HfS2 (P-3m1) with Br on 5.56% of the S sites (1.7×10²¹ cm⁻³), bulk layered crystal, periodic array of neutral dopants, at the undoped r2SCAN+rVV10 lattice, no spin-orbit coupling by LAK on r²SCAN+rVV10 geometries (remark: not checked against measurements) -> number of free electrons donated by each dopant atom 1
AlP (F-43m) with S on 6.25% of the P sites (1.5×10²¹ cm⁻³), periodic array of neutral dopants, at the undoped r2SCAN lattice, no spin-orbit coupling by r²SCAN (remark: not checked against measurements) -> number of free electrons donated by each dopant atom 1
InGaZnO4 (R3m) with [Sb_Zn] = 4.9×10²⁰ cm⁻³ (4% of all Zn sites), gallium and zinc occupying different crystal layers, neutral dopant superlattice, r2SCAN cell parameters of the undoped host, site symmetry m (C_s), SOC excluded by LAK on r²SCAN geometries (remark: not checked against measurements; one dopant per cell can't show mixed charge states) -> number of free electrons donated by each dopant atom 1
hydrogen-doped rutile GeO2 (P42/mnm), 2.08% O-site substitution, 1.5×10²¹ cm⁻³, periodic dopants in the neutral charge state, lattice vectors of the r2SCAN-relaxed undoped host, spin-orbit effects omitted by TASK on r²SCAN geometries (remark: not checked against measurements; one dopant per cell can't show mixed charge states; dopant states pin the Fermi level, so the carrier count is an estimate) -> number of free electrons donated by each dopant atom 0.36
substitutionally Ce-doped MgZnO2 (Pmc21, 6.25% of Zn sites, 1.3×10²¹ cm⁻³), ordered alloy, periodic dopants in charge state q = 0, undoped lattice parameters from r2SCAN, w/o SOC by LAK on r²SCAN geometries (remark: not checked against measurements; one dopant per cell can't show mixed charge states) -> number of free electrons donated by each dopant atom 1
cubic BN (F-43m) with Se on 3.12% of the N sites (2.7×10²¹ cm⁻³), periodic array of neutral dopants, at the undoped r2SCAN lattice, no spin-orbit coupling by LAK on r²SCAN geometries (remark: not checked against measurements) -> number of free electrons donated by each dopant atom 1
S-doped 3C-SiC (F-43m, 7.6×10²⁰ cm⁻³, 1.56% of Si sites substituted), ordered doping, neutral -43m-symmetry centers, lattice parameters constrained to undoped r2SCAN values, excluding spin-orbit coupling by LAK on r²SCAN geometries (remark: not checked against measurements; another form is close in energy, and other methods may prefer it) -> number of free electrons donated by each dopant atom 2
hexagonal InN (P63mc) in which C substitutes for 2.78% of the In (dopant concentration 8.9×10²⁰ cm⁻³), periodic charge-neutral dopants, lattice of the undoped crystal from r2SCAN, site point group m, no spin-orbit coupling by HSE06 on r²SCAN geometries (remark: not checked against measurements) -> number of free electrons donated by each dopant atom 1, calculated bandgap of the undoped material 0.660 eV
anatase-phase TiO2 (space group I41/amd) with 0.781% of the O atoms replaced by Cl (4.6×10²⁰ cm⁻³), periodic charge-neutral dopants, lattice of the undoped crystal from r2SCAN, site point group m, no spin-orbit coupling by TASK on r²SCAN geometries (remark: not checked against measurements; another form is close in energy, and other methods may prefer it) -> number of free electrons donated by each dopant atom 1
substitutionally Se-doped InAlP2 (P-4m2, 6.25% of P sites, 1.4×10²¹ cm⁻³), ordered alloy, periodic dopants in charge state q = 0, undoped lattice parameters from r2SCAN, w/o SOC by LAK on r²SCAN geometries (remark: not checked against measurements) -> number of free electrons donated by each dopant atom 1
diamond (Fd-3m) with Sb on 3.12% of the C sites (5.5×10²¹ cm⁻³), periodic array of neutral dopants, at the undoped r2SCAN lattice, no spin-orbit coupling by HSE06 on r²SCAN geometries (remark: not checked against measurements) -> number of free electrons donated by each dopant atom 1, calculated bandgap of the undoped material 5.296 eV
2H-MoSe2 (P63/mmc) with Cl on 1.56% of the Se sites (5.0×10²⁰ cm⁻³), bulk layered crystal, periodic array of neutral dopants, at the undoped r2SCAN+rVV10 lattice, site symmetry 3m, no spin-orbit coupling by r²SCAN on r²SCAN+rVV10 geometries (remark: not checked against measurements; another form is close in energy, and other methods may prefer it; one dopant per cell can't show mixed charge states) -> number of free electrons donated by each dopant atom 1
MgZnO2 (Pmc21) with Si on 6.25% of the Zn sites (1.3×10²¹ cm⁻³), ordered alloy, periodic array of neutral dopants, at the undoped r2SCAN lattice, no spin-orbit coupling by TASK on r²SCAN geometries (remark: not checked against measurements) -> number of free electrons donated by each dopant atom 2
GaP (F-43m) with Si on 3.12% of the Ga sites (7.7×10²⁰ cm⁻³), periodic array of neutral dopants, at the undoped r2SCAN lattice, no spin-orbit coupling by LAK on r²SCAN geometries (remark: not checked against measurements) -> number of free electrons donated by each dopant atom 1
Si-doped GaP (F-43m, 3.9×10²⁰ cm⁻³, 1.56% of Ga sites substituted), periodic dopants in the neutral charge state, lattice vectors of the r2SCAN-relaxed undoped host, spin-orbit effects omitted by LAK on r²SCAN geometries (remark: not checked against measurements) -> number of free electrons donated by each dopant atom 1
Zn2SnO4 (P4122) with 6.25% Sb substitution for Zn (1.5×10²¹ cm⁻³), periodically repeated neutral dopants, site with 4 O neighbors and point symmetry 2, r2SCAN lattice constants of the pristine host, no SOC by r²SCAN (remark: not checked against measurements; one dopant per cell can't show mixed charge states) -> number of free electrons donated by each dopant atom 1
F-43m phase of AlP with Se-for-P substitution at 6.25% of the P positions (doping level 1.5×10²¹ cm⁻³), periodic dopants in the neutral charge state, lattice vectors of the r2SCAN-relaxed undoped host, spin-orbit effects omitted by TASK on r²SCAN geometries (remark: not checked against measurements) -> number of free electrons donated by each dopant atom 1
substitutionally Nb-doped MgZnO2 (Pmc21, 6.25% of Zn sites, 1.3×10²¹ cm⁻³), ordered alloy, periodic dopants in charge state q = 0, undoped lattice parameters from r2SCAN, w/o SOC by r²SCAN (remark: not checked against measurements; one dopant per cell can't show mixed charge states) -> number of free electrons donated by each dopant atom 1
3C polytype of SiC (F-43m) with selenium substituting for 3.12% of the carbon at a dopant density of 1.5×10²¹ cm⁻³, periodic dopants in the neutral charge state, lattice vectors of the r2SCAN-relaxed undoped host, spin-orbit effects omitted by HSE06 on r²SCAN geometries (remark: not checked against measurements) -> number of free electrons donated by each dopant atom 2, calculated bandgap of the undoped material 2.223 eV
wurtzite CdSe (P63mc) with an Br-for-Se substitution level of 2.78%, 4.9×10²⁰ per cm³, periodic doping, neutral charge state, lattice vectors held at pristine r2SCAN+rVV10 values, SOC off by HSE06 on r²SCAN geometries (remark: not checked against measurements) -> number of free electrons donated by each dopant atom 1, calculated bandgap of the undoped material 1.556 eV
cubic BN (F-43m) with O/(O+N) = 1.56% (1.3×10²¹ cm⁻³), periodic dopants in the neutral charge state, lattice vectors of the r2SCAN-relaxed undoped host, spin-orbit effects omitted by LAK on r²SCAN geometries (remark: not checked against measurements) -> number of free electrons donated by each dopant atom 1
Fd-3m diamond doped to a level of 2.8×10²¹/cm³ by replacing 1.56% of its C with Sb, periodic dopants in the neutral charge state, lattice vectors of the r2SCAN-relaxed undoped host, spin-orbit effects omitted by HSE06 on r²SCAN geometries (remark: not checked against measurements) -> number of free electrons donated by each dopant atom 1, calculated bandgap of the undoped material 5.295 eV
In2O3 (Ia-3) with Ce on 6.25% of the In sites (1.9×10²¹ cm⁻³), periodic array of neutral dopants, site beside 6 O, at the undoped r2SCAN lattice, site symmetry 2, no spin-orbit coupling by LAK on r²SCAN geometries (remark: not checked against measurements; another form is close in energy, and other methods may prefer it; one dopant per cell can't show mixed charge states; dopant states pin the Fermi level, so the carrier count is an estimate) -> number of free electrons donated by each dopant atom 0.32
InAlP2 (P-4m2) with Se on 3.12% of the P sites (6.8×10²⁰ cm⁻³), ordered alloy, periodic array of neutral dopants, at the undoped r2SCAN lattice, no spin-orbit coupling by TASK on r²SCAN geometries (remark: not checked against measurements) -> number of free electrons donated by each dopant atom 1
Zn2SnO4 (P4122) with 3.12% F substitution for O (1.5×10²¹ cm⁻³), periodic array of neutral dopants, site beside 3 Zn and 1 Sn, at the undoped r2SCAN lattice, site symmetry 1, no SOC by TASK on r²SCAN geometries (remark: not checked against measurements; another form is close in energy, and other methods may prefer it) -> number of free electrons donated by each dopant atom 1
hexagonal ZnO (P63mc) in which P substitutes for 1.39% of the Zn (dopant concentration 5.9×10²⁰ cm⁻³), ordered doping, neutral 3m-symmetry centers, lattice parameters constrained to undoped r2SCAN values, excluding spin-orbit coupling by r²SCAN (remark: not checked against measurements) -> number of free electrons donated by each dopant atom 3
F-43m phase of ZnSe with Al-for-Zn substitution at 6.25% of the Zn positions (doping level 1.4×10²¹ cm⁻³), periodic dopants in the neutral charge state, lattice vectors of the r2SCAN-relaxed undoped host, spin-orbit effects omitted by r²SCAN (remark: not checked against measurements) -> number of free electrons donated by each dopant atom 1
S-doped AlP (F-43m, 7.6×10²⁰ cm⁻³, 3.12% of P sites substituted), periodic dopants in the neutral charge state, lattice vectors of the r2SCAN-relaxed undoped host, spin-orbit effects omitted by TASK on r²SCAN geometries (remark: not checked against measurements) -> number of free electrons donated by each dopant atom 1
InAlP2:Si (P-4m2, 12.5% of In sites, [Si] = 1.4×10²¹ cm⁻³), ordered alloy, periodic dopants in charge state q = 0, undoped lattice parameters from r2SCAN, w/o SOC by r²SCAN (remark: not checked against measurements) -> number of free electrons donated by each dopant atom 1
cubic ZnS (F-43m) with Al on 3.12% of the Zn sites (8.0×10²⁰ cm⁻³), periodic array of neutral dopants, at the undoped r2SCAN lattice, no spin-orbit coupling by TASK on r²SCAN geometries (remark: not checked against measurements) -> number of free electrons donated by each dopant atom 1